Compound	Symmetry	System	Functional	out-of-plane strain ε<sub>⊥</sub> for the (0001) orientation [%]
WMoN<sub>2</sub>	P3m1	under biaxial strain of -3% in the (0001) plane	GGA-PBEsol	2.044
Cs2ZrBr3I3	R3m	+2% biaxial strain in the (0001) plane	r²SCAN	-1.101
Sc6InN7	R-3m	-2% biaxial strain in the (0001) plane	GGA-PBEsol	0.982
Ge<sub>5</sub>Si<sub>3</sub>C<sub>2</sub>	R3m	under biaxial strain of -1.5% in the (0001) plane	GGA-PBEsol	0.799
layered lithium nickel oxide	R-3m	under biaxial strain of +1.5% in the (0001) plane	GGA-PBE	-0.949
Cr<sub>2</sub>WMoN<sub>4</sub>	P3m1	under biaxial strain of -1% in the (0001) plane	GGA-PBE	0.491
TaWS2Se2	P3m1	-0.8% biaxial strain in the (0001) plane	PBE+D3(BJ)	0.216
Mn2Ni4InSb	R-3m	-0.5% biaxial strain in the (0001) plane	GGA-PBE	0.371
Sc<sub>4</sub>InN<sub>5</sub>	R-3m	under biaxial strain of +2% in the (0001) plane	LDA	-1.054
Ga<sub>2</sub>NP	P3m1	under biaxial strain of -2% in the (0001) plane	GGA-PBE	0.935
Ga2AlInO6	R3	-1% biaxial strain in the (0001) plane	GGA-PBE	0.724
PbSiP<sub>2</sub>	P3m1	under biaxial strain of -1.5% in the (0001) plane	PBE+D3(BJ)	0.302